Crystal; Space group; Method; Formation energy from the elements [eV per atom]
Ga4TeSe5; P1; HSE06 hybrid DFT; -0.64